Computed values

r2SCAN+rVV10 predicts that BiGa<sub>2</sub>Te (space group I4<sub>1</sub>/amd) (remark: with most of the surface rearranged) has an elongation of the equilibrium crystal habit of 1, a particle flatness (Wulff model) of 1.06, a surface area fraction of the dominant form on the equilibrium crystal shape of 73 %, a weighted surface energy of the Wulff shape of 0.43 J m⁻², a formation energy at a particle size of 5 nm of 0.041 eV/atom and a particle sphericity from the Wulff construction of 0.94.
r2SCAN+rVV10 gives Ag<sub>3</sub>Li<sub>17</sub>Sn<sub>6</sub>(0001) (space group P31m) a surface energy γ of 0.55 J m⁻².
DFT (r2SCAN) predicts that CuSc<sub>2</sub>Se(0 1 0) (space group Cmcm) has a surface energy γ of 0.37 J m⁻².
r2SCAN+rVV10 predicts that Ge<sub>3</sub>PbSe<sub>4</sub> (space group Pm) has a lowest antisite pair formation energy of -0.25 eV.
DFT (r2SCAN) gives cubic Na<sub>3</sub>PSe<sub>4</sub> (space group I-43m) a calculated E<sub>g</sub> of 1.53 eV.
r2SCAN+rVV10, against HSE06's band edges gives the H<sub>i</sub> defect in As<sub>2</sub>CuGa<sub>3</sub>Te<sub>2</sub> (space group P-4m2) a deepest defect level measured from the nearest band edge of 0.46 eV, a donor level below the CBM of 0.46 eV, an acceptor ionization energy ΔE<sub>A</sub> from the valence band edge of 0.47 eV and a formation energy of H_i⁺ at the VBM of 1.52 eV.
DFT (PBEsol) predicts that TiV<sub>6</sub>W<sub>5</sub> (space group Immm) (compare: elements) has a PBEsol band gap of 0.00 eV.
r2SCAN+rVV10 gives orthorhombic ThReB4 (space group Cmmm) a volume per atom of 11.1 A^3/atom.